Calculated properties

When L12-ordered Au<sub>3</sub>Cu ((110) biaxial strain, ε = +1%) is calculated with WC (remark: doubtful: the k-mesh, or the interpolation on it, may be too coarse), the N(E) within ~0.2 eV of E<sub>F</sub> is 0.327 states/eV per atom and the average band velocity magnitude at E<sub>F</sub> is 8.331 10⁵ m/s.

We ran vdW-DF-cx on rhombohedral GeSi<sub>7</sub> (R3) and found that its N(E) within ~0.2 eV of E<sub>F</sub> is 0.101 states/eV per atom.

We ran r2SCAN on tetragonal Ta<sub>3</sub>FeRh<sub>2</sub> (P4/mmm) and found that its N(E) within ~0.2 eV of E<sub>F</sub> is 0.918 states/eV per atom.

We ran WC on monoclinic LaZn<sub>2</sub>Ge<sub>2</sub> (C2/m) and found that its N(E) within ~0.2 eV of E<sub>F</sub> is 0.395 states/eV per atom.

We ran HSE06 on orthorhombic TaW<sub>2</sub>MoAs<sub>4</sub> (Amm2) and found that its N(E) within ~0.2 eV of E<sub>F</sub> is 0.276 states/eV per atom.

We ran r2SCAN on trigonal Ta<sub>2</sub>Nb<sub>2</sub>CN (P3m1) (ε<sub>biax</sub> = +2% in the (0001) plane, all other strains zero) and found that its N(E) within ~0.2 eV of E<sub>F</sub> is 0.394 states/eV per atom, its energy relative to the unstrained structure is 19.28 meV per atom and its average in-plane stress (tensile positive) is 10.71 GPa.

We ran r2SCAN on anti-CdCl2-type Y<sub>2</sub>C ((0001) biaxial strain, ε = -1.6%) and found that its N(E) within ~0.2 eV of E<sub>F</sub> is 0.764 states/eV per atom, its average band velocity magnitude at E<sub>F</sub> is 2.461 10⁵ m/s, its energy relative to the unstrained structure is 7.385 meV per atom and its average in-plane stress (tensile positive) is -3.232 GPa.

We ran r2SCAN+SOC on CdAg (I41/amd) (on the lattice of AuAg) and found that its N(E) within ~0.2 eV of E<sub>F</sub> is 0.267 states/eV per atom and its average band velocity magnitude at E<sub>F</sub> is 14.15 10⁵ m/s.

When cubic TaMo<sub>7</sub> (Im-3m) is calculated with r2SCAN+SOC, the N(E) within ~0.2 eV of E<sub>F</sub> is 0.560 states/eV per atom.

When tetragonal YAu<sub>2</sub>Mg<sub>2</sub> (I4/mmm) is calculated with LDA, the N(E) within ~0.2 eV of E<sub>F</sub> is 0.505 states/eV per atom.

We ran HSE06 on Nb3Ti3Ge2Si (P-62m) and found that its N(E) within ~0.2 eV of E<sub>F</sub> is 0.387 states/eV per atom.

We ran LDA (VWN) on AgCu2Ga (P-6m2) (on the lattice of AgCu2Al) and found that its N(E) within ~0.2 eV of E<sub>F</sub> is 0.224 states/eV per atom and its average band velocity magnitude at E<sub>F</sub> is 9.910 10⁵ m/s.

When tetragonal CoAuIn<sub>4</sub> (P4/mmm) is calculated with r2SCAN+rVV10, the N(E) within ~0.2 eV of E<sub>F</sub> is 0.554 states/eV per atom.

When Pt6GaGe (I-42m) is calculated with WC, the N(E) within ~0.2 eV of E<sub>F</sub> is 0.540 states/eV per atom.

When rhombohedral MgSe<sub>2</sub> (R-3m) ((0001) biaxial strain, ε = +1.2%) is calculated with AM05, the N(E) within ~0.2 eV of E<sub>F</sub> is 0.100 states/eV per atom, the energy relative to the unstrained structure is 1.820 meV per atom and the average in-plane stress (tensile positive) is 1.012 GPa.

When cubic Y<sub>3</sub>InO (Pm-3m) is calculated with LDA, the N(E) within ~0.2 eV of E<sub>F</sub> is 0.514 states/eV per atom.